DFT results

When a (001) slab of Ni3Pt4Ta2 (C2/m) (15.1 Å film) is calculated with r²SCAN, the N(E) within ~0.2 eV of E_F is 0.802 states/eV per atom.